Calculated properties

* Si(100)-(2×1), with one OH and one H on each dimer, and every OH on the same side of the row, reaction O-H* + AlCl3 → O-AlCl2* + HCl (first ligand exchange), 1.18 nm² cell: r2SCAN+rVV10 (remark: this method missed its lab check on barriers) Ea (from the adsorbed state) 0.96 eV, saddle-point energy relative to the reactant asymptote -1.07 eV, reverse activation energy relative to the adsorbed products 0.56 eV
* fluorinated monoclinic HfO2(-111), with 18.3 F per nm², ligand transfer F* + GaCl3 → Cl* + GaFCl2, which hands Cl to a top Hf atom (originally bonded to 5 F and 3 O), 1.31 nm² cell: rev-vdW-DF2//r2SCAN+rVV10 (remark: r2SCAN+rVV10 missed its lab check on barriers; a higher saddle may lie on the way; other bonds change too; the starting site has a lower form; the surface is metastable, as it has a lower form) intrinsic activation energy (relative to the adsorbed reactant) 0.73 eV, saddle-point energy relative to the separated reactants 0.08 eV, reverse activation energy from the adsorbed products 0.26 eV, overall activation energy with desorption included, taken as the largest climb from any state to a later one 1.40 eV
* adsorbate-free Si(001)-(2×1) with one Ga atom immediately below the reaction site, reaction SiH2Cl2(g) → SiHCl2* + H* (dissociative adsorption) at the two atoms of one dimer (bare Si and bare Si), surface cell area 2.36 nm²: rev-vdW-DF2//r2SCAN+rVV10 (remark: r2SCAN+rVV10 missed its lab check on barriers) activation barrier from the adsorbed state 0.21 eV, ΔETS with reactants at infinite separation as reference -0.11 eV, reverse barrier height Eb,rev 2.12 eV, overall barrier height, largest energy difference between any state and a later, higher one 0.21 eV
* OH-covered Cu2O(100) (5.6 bridging OH per nm²), a model for native Cu oxide, reaction CoCp(CO)2 → C7H4CoO2* + H* (by C-H scission; CoCp(CO)2 = dicarbonyl(cyclopentadienyl)cobalt), 1.43 nm² surface unit cell: optB88-vdW//r2SCAN+rVV10 (remark: r2SCAN+rVV10 missed its lab check on barriers) Ea from the adsorbed state 1.38 eV, ΔE‡ relative to the separated reactants 0.55 eV
* α-cristobalite SiO2(101) slab terminated by 4.9 single Si–OH groups per nm² of surface, etch step (*O)3Si(CH3) + HF(g) → (*O)3SiF + CH4(g) (HF replacing CH3), 1.63 nm² supercell: r2SCAN+rVV10 (remark: this method missed its lab check on barriers) energy barrier from the adsorbed reactants to the transition state 2.10 eV, saddle-point energy relative to the separated-reactant asymptote 1.47 eV, reverse activation energy relative to the adsorbed products 2.96 eV
* Cl-terminated Si(001)-(2×1), reaction GeCl2(g) + Cl* → GeCl3* (insertion in a surface bond) at a surface Ge atom next to Ge, surface cell area 2.36 nm²: r2SCAN+rVV10 (remark: not checked against measurements) activation barrier from the adsorbed state 0.59 eV, ΔETS with reactants at infinite separation as reference 0.21 eV, reverse barrier height Eb,rev 0.94 eV, overall barrier height, largest energy difference between any state and a later, higher one 0.59 eV
* (0001)-oriented β-Si3N4 covered by NH2 and NH species at respective areal densities of 6.0 and 6.0 per nm², etch step (*N)2HfF2 + H2O(g) → (*N)HfF2(OH) + *NH (H2O breaking the Hf-N back bond; once the site has reacted with 1 HF; Hf in place of the reacting Si atom; the site also has a dative bond to *NH; the site also has a dative bond to *NH2), 1.50 nm² supercell: HSE06-D3(BJ)//r2SCAN+rVV10 (remark: r2SCAN+rVV10 missed its lab check on barriers; a higher saddle may lie on the way) energy barrier from the adsorbed reactants to the transition state 1.32 eV, saddle-point energy relative to the separated-reactant asymptote 0.72 eV, back-reaction barrier 1.61 eV
* amorphous Al2O3 with 7.2 F per nm², reaction F* + aniline → NHPh* + HF, 1.11 nm² cell: rev-vdW-DF2//r2SCAN+rVV10 (remark: r2SCAN+rVV10 missed its lab check on barriers; includes a rearrangement of the surface; one patch of a glass that a learned potential made; the slab has a lower form) Ea from the adsorbed state 2.23 eV
* bare W(110), reaction CH3O3S* → CH3O2S* + O* at a full inhibitor layer of methanesulfonic acid (bound by MeSO3H → CH3SO3* + ½ H2; 6.1 per nm²), 1.48 nm² cell: r2SCAN+rVV10 (remark: this method missed its lab check on layers' densities and losses) ΔE‡ 1.52 eV
* clean strained Ge(001)-(2×1), ε∥ = −1.5%, reaction BH3(g) → BH2* + H* (dissociative adsorption) at the two atoms of one dimer (bare Ge and bare Ge), surface cell area 2.48 nm²: r2SCAN+rVV10 (remark: this method missed its lab check on barriers) activation barrier from the adsorbed state 0.13 eV, ΔETS with reactants at infinite separation as reference -1.33 eV
* a-Si:H with 10 at.% H (H12Si108 model), reaction Si-Si + NH3 → Si-NH2 + H-Si of one molecule with one Si-Si bond, for a typical Si–Si bond of 2.37 Å, with 4 Si neighbors on the attacked atom and 4 on the leaving atom, whose other bonds make angles of 90°, 96° and 116° with this bond: r2SCAN on r2SCAN+rVV10 geometries (remark: barely checked against measurements; a learned potential made the glass; other bonds change too; probably about 0.2 eV too low, to judge by coupled cluster on molecules; the highest of 2 saddles; includes the molecule's move from another atom, where it may react more easily) barrier height from the molecule's lowest-energy configuration adjacent to the bond 0.81 eV
* bare Cu(110), etch step HCl(g) → Cl (on 2 Cu) + H (on 3 Cu) (HCl breaking its H-Cl bond), 1.08 nm² cell: r2SCAN+rVV10 (remark: not checked against measurements; no saddle was found) ΔE‡ relative to the initial state 0.00 eV
* Mo(110) with a terrace Cl coverage of 0.9 nm⁻², etch step *MoCl2 + *Cl → MoCl3(g) (the Mo is an adatom, and takes Cl from the terrace), surface unit cell of 1.12 nm²: rev-vdW-DF2//r2SCAN+rVV10 (remark: not checked against measurements; other bonds change too) E_act 1.03 eV, reverse activation energy from the adsorbed products 0.40 eV
* amorphous WO3 surface bearing 4.1 OH groups per square nanometer, a model of the native oxide on W metal, reaction Ru(PhEt)(Et-chd) → Ru(PhEt)* + Et-chd (Ru(PhEt)(Et-chd) = (1-ethyl-1,4-cyclohexadiene)(ethylbenzene)ruthenium), 1.46 nm² surface unit cell: HSE06-D3(BJ)//r2SCAN+rVV10 (remark: r2SCAN+rVV10 missed its lab check on barriers; a lower path may exist; an electron probably moves on adsorption; crowded by its periodic images; from a constrained structure, not a true saddle; its electronic state is in doubt; may be too low, as electrons probably enter the slab's coarsely sampled conduction band; one patch of a glass that a learned potential made; the adsorbed molecule is an ion) Ea from the adsorbed state 1.25 eV
* GaN(0001) with 75% of the surface Ga atoms terminated by OH and 25% by H2O, etch step *Ga + *OH + HF(g) + H2O(g) → *Ga-F + H2O(g) + H2O(g) (HF turning OH into H2O, with H2O as the proton's relay), surface unit cell of 1.05 nm²: r2SCAN+rVV10 (remark: not checked against measurements; a barrierless path may exist; a lower path may exist; other bonds change too; the polar slab has an unscreened field; the surface is metastable, as it has a lower form) intrinsic activation energy (relative to the adsorbed reactant) 0.49 eV, overall activation energy with desorption included, taken as the largest climb from any state to a later one 1.18 eV
* bare amorphous InGaZnO4, etch step CH3Cl(g) → CH3 (on 1 O) + Cl (on 2 Zn) (CH3Cl breaking its C-Cl bond), 1.16 nm² cell: ωB97M-V//r2SCAN+rVV10 (remark: not checked against measurements; one patch of a glass that a learned potential made) intrinsic activation energy (relative to the adsorbed reactant) 0.70 eV, saddle-point energy relative to the separated reactants -0.27 eV, transition-state energy relative to the final state, ETS − EFS 2.15 eV
* otherwise bare Si(001)-(2×1) with one C atom immediately beneath the site, reaction SiH3* → SiH2* + H* (decomposition of an adsorbed fragment; the group's H moves to a surface Si atom that is three or more bonds from its site, and its Si atom bonds to a surface Si atom that is two bonds from its site) at the two atoms of one dimer (Si-SiH3 and Si-H), surface cell area 2.36 nm²: HSE06-D3(BJ)//r2SCAN+rVV10 (remark: r2SCAN+rVV10 missed its lab check on barriers; a state with two lone dangling bonds may have a lower, spin-polarized form; the path was followed in a higher electronic state) E_act 1.02 eV, reverse barrier height Eb,rev 2.22 eV